r²SCAN+rVV10 run on monoclinic indium zirconium bromide InZrBr₅ (space group C2/c) finished: electrons per atom (filled shells, In 5s) = 2.0, band centre from the valence band top (filled shells, In 5s) = -2.16 eV, electrons per atom (filled shells, In 5p) = 0.8, electrons per atom (filled shells, Zr 4d) = 2.5, electrons per atom (filled shells, Br 4p) = 5.3, band centre from the valence band top (filled shells, Br 4p) = -2.25 eV
r2SCAN run on Sr2MgCu2 (space group Immm) finished: electrons per atom (filled shells, Cu 3d) = 9.9, band centre from the Fermi level (filled shells, Cu 3d) = -2.85 eV
r2SCAN run on Bi2MgTiO6 (space group P4mm) finished: electrons per atom (filled shells, Bi 6s) = 1.8, band centre from the valence band top (filled shells, Bi 6s) = -9.04 eV, electrons per atom (filled shells, Bi 6p) = 1.3, band centre from the valence band top (filled shells, Bi 6p) = -4.14 eV, electrons per atom (filled shells, Ti 3d) = 2.0, band centre from the valence band top (filled shells, Ti 3d) = -4.02 eV
r2SCAN run on monoclinic intermetallic LaRhSn₃ (space group P2/m) finished: electrons per atom (filled shells, La 5d) = 2.1, band centre from the Fermi level (filled shells, La 5d) = -2.08 eV, electrons per atom (filled shells, La 4f) = 0.1, band centre from the Fermi level (filled shells, La 4f) = -1.48 eV, electrons per atom (filled shells, Rh 4d) = 8.5, band centre from the Fermi level (filled shells, Rh 4d) = -2.38 eV
r²SCAN+rVV10 run on InAlF4 (space group C2/m) finished: electrons per atom (filled shells, F 2p) = 5.6, band centre from the valence band top (filled shells, F 2p) = -6.38 eV
r2SCAN run on triclinic intermetallic Ag₃Zn₂Al₃ (space group P-1) finished: electrons per atom (filled shells, Ag 4d) = 9.8, band centre from the Fermi level (filled shells, Ag 4d) = -5.82 eV, electrons per atom (filled shells, Zn 3d) = 10, band centre from the Fermi level (filled shells, Zn 3d) = -7.97 eV, electrons per atom (filled shells, Al 3p) = 2.7, band centre from the Fermi level (filled shells, Al 3p) = -4.11 eV
r²SCAN+rVV10 run on tetragonal La₄O₄ICl₃ (space group P4mm) finished: electrons per atom (filled shells, La 5d) = 1.2, band centre from the valence band top (filled shells, La 5d) = -2.34 eV, electrons per atom (filled shells, La 4f) = 0.2, band centre from the valence band top (filled shells, La 4f) = -1.43 eV, electrons per atom (filled shells, O 2p) = 4.7, band centre from the valence band top (filled shells, O 2p) = -1.68 eV
r2SCAN run on tetragonal intermetallic Ta₅MnRu₄ (space group P4/mmm) finished: electrons per atom (filled shells, Ta 5d) = 3.8, band centre from the Fermi level (filled shells, Ta 5d) = -3.34 eV, electrons per atom (filled shells, Mn 3d) = 6.0, band centre from the Fermi level (filled shells, Mn 3d) = -2.27 eV, electrons per atom (filled shells, Ru 4d) = 7.3, band centre from the Fermi level (filled shells, Ru 4d) = -3.37 eV
r²SCAN+rVV10 run on TlAsCl4 (space group P21/c) finished: electrons per atom (filled shells, Tl 6s) = 2.0, band centre from the valence band top (filled shells, Tl 6s) = -2.92 eV, electrons per atom (filled shells, Tl 6p) = 0.8, electrons per atom (filled shells, As 4s) = 1.9, band centre from the valence band top (filled shells, As 4s) = -9.46 eV, electrons per atom (filled shells, As 4p) = 2.3
r2SCAN run on tetragonal magnesium cadmium sulfide MgCdS₂ (space group I-42d) finished: electrons per atom (filled shells, Cd 4d) = 10, band centre from the valence band top (filled shells, Cd 4d) = -7.14 eV, electrons per atom (filled shells, S 3p) = 5.4, band centre from the valence band top (filled shells, S 3p) = -1.60 eV
r2SCAN run on tetragonal LaNi₂SbAs (space group P4/nmm) finished: electrons per atom (filled shells, As 4p) = 3.6, band centre from the Fermi level (filled shells, As 4p) = -3.98 eV
r2SCAN run on trigonal intermetallic Nb₃V₈Al (space group P3m1) finished: electrons per atom (filled shells, Nb 4d) = 4.3, band centre from the Fermi level (filled shells, Nb 4d) = -1.66 eV, electrons per atom (filled shells, V 3d) = 4.0, band centre from the Fermi level (filled shells, V 3d) = -1.39 eV, electrons per atom (filled shells, Al 3p) = 2.6, band centre from the Fermi level (filled shells, Al 3p) = -2.68 eV
r²SCAN+rVV10 run on monoclinic cesium lanthanum bismuth telluride Cs₃La₂BiTe₆ (space group C2/m) finished: electrons per atom (filled shells, Cs 5p) = 6.0, band centre from the valence band top (filled shells, Cs 5p) = -8.20 eV, electrons per atom (filled shells, La 5d) = 1.8, electrons per atom (filled shells, La 4f) = 0.2, band centre from the valence band top (filled shells, La 4f) = -0.47 eV, electrons per atom (filled shells, Bi 6s) = 2.0
r²SCAN+rVV10 run on hexagonal La₃AgGeTe₇ (space group P6₃) finished: electrons per atom (filled shells, Ag 4d) = 9.8, band centre from the valence band top (filled shells, Ag 4d) = -4.27 eV, electrons per atom (filled shells, La 5d) = 1.9, electrons per atom (filled shells, La 4f) = 0.2, band centre from the valence band top (filled shells, La 4f) = -1.35 eV, electrons per atom (filled shells, Ge 4s) = 1.4
r2SCAN run on tetragonal intermetallic Sc₆InSn (space group P4/mmm) finished: electrons per atom (filled shells, Sn 5s) = 1.4, band centre from the Fermi level (filled shells, Sn 5s) = -7.93 eV, electrons per atom (filled shells, Sn 5p) = 3.5, band centre from the Fermi level (filled shells, Sn 5p) = -2.63 eV
r2SCAN run on tetragonal intermetallic Y₄InAl₃ (space group P4/mmm) finished: electrons per atom (filled shells, Y 4d) = 2.2, band centre from the Fermi level (filled shells, Y 4d) = -2.14 eV, electrons per atom (filled shells, In 5s) = 1.2, band centre from the Fermi level (filled shells, In 5s) = -5.95 eV, electrons per atom (filled shells, In 5p) = 2.2, band centre from the Fermi level (filled shells, In 5p) = -2.30 eV
r²SCAN+U run on GaCrTeO6 (space group P42nm) finished: electrons per atom (filled shells, Te 5s) = 0.7, band centre from the valence band top (filled shells, Te 5s) = -10.53 eV, electrons per atom (filled shells, Te 5p) = 1.3, band centre from the valence band top (filled shells, Te 5p) = -6.36 eV, electrons per atom (filled shells, O 2p) = 5.0, band centre from the valence band top (filled shells, O 2p) = -3.49 eV
r2SCAN run on NiSc6Se5 (space group C2/m) finished: electrons per atom (filled shells, Ni 3d) = 8.7, band centre from the Fermi level (filled shells, Ni 3d) = -2.41 eV, electrons per atom (filled shells, Sc 3d) = 1.9, band centre from the Fermi level (filled shells, Sc 3d) = -2.53 eV, electrons per atom (filled shells, Se 4p) = 4.8, band centre from the Fermi level (filled shells, Se 4p) = -4.53 eV
r²SCAN+rVV10 run on SrPdZrTe3 (space group P21/m) finished: electrons per atom (filled shells, Te 5p) = 4.7, band centre from the Fermi level (filled shells, Te 5p) = -3.36 eV
r²SCAN+rVV10 run on orthorhombic neptunium diantimonide (space group Cmce) finished: electrons per atom (filled shells, Np 6d) = 2.4, electrons per atom (filled shells, Np 5f) = 4.1, band centre from the Fermi level (filled shells, Np 5f) = -0.81 eV, electrons per atom (filled shells, Sb 5s) = 1.5, band centre from the Fermi level (filled shells, Sb 5s) = -9.10 eV, electrons per atom (filled shells, Sb 5p) = 3.3
r2SCAN run on tetragonal lanthanum iridium bismuth antimonide La₂Ir₄BiSb₃ (space group P-4m2) finished: electrons per atom (filled shells, Bi 6s) = 1.7, band centre from the Fermi level (filled shells, Bi 6s) = -11.79 eV, electrons per atom (filled shells, Bi 6p) = 3.1, band centre from the Fermi level (filled shells, Bi 6p) = -4.21 eV, electrons per atom (filled shells, Sb 5s) = 1.5, band centre from the Fermi level (filled shells, Sb 5s) = -10.45 eV
r2SCAN run on tetragonal lanthanum ruthenium boride La₂Ru₇B₈ (space group P4₂/m) finished: electrons per atom (filled shells, La 5d) = 1.9, band centre from the Fermi level (filled shells, La 5d) = -3.04 eV, electrons per atom (filled shells, La 4f) = 0.2, band centre from the Fermi level (filled shells, La 4f) = -2.04 eV, electrons per atom (filled shells, Ru 4d) = 7.1, band centre from the Fermi level (filled shells, Ru 4d) = -3.31 eV
r2SCAN run on tetragonal yttrium iron germanide YFeGe₃ (space group I4mm) finished: electrons per atom (filled shells, Ge 4p) = 2.7, band centre from the Fermi level (filled shells, Ge 4p) = -3.52 eV
r2SCAN run on rhombohedral intermetallic CaLa₃Rh₈ (space group R3m) finished: electrons per atom (filled shells, La 5d) = 2.2, band centre from the Fermi level (filled shells, La 5d) = -2.50 eV, electrons per atom (filled shells, La 4f) = 0.2, band centre from the Fermi level (filled shells, La 4f) = -1.70 eV, electrons per atom (filled shells, Rh 4d) = 8.3, band centre from the Fermi level (filled shells, Rh 4d) = -2.23 eV